We ran r2SCAN+rVV10 on a surface O atom (bonded to 2 Hf, and to B of the adsorbate; 0.2 Å below the adsorbate-free surface's top heavy atom) beside reacted B2H6 (rearranged) on hydroxylated m-HfO2(001) slab with 7.6 bridge-bonded OH per nm² of surface (surface concentration Γ = 0.95 nm⁻²) (remark: other products may be lower) and found that its min. O-Hf bond distance is 2.06 Å, its longest O–Hf bond is 2.10 Å and its O–B bond length to the adsorbate is 1.46 Å.